formula  space group  theory  remark  energy of mixing from ScN and ScAs in the Fm-3m structure [meV/atom]
As3 N1 Sc4  Pm3̄m  PET-OMAD-S (machine-learned potential)  doubtful: the cell and its end members may not have kept one structure  353.2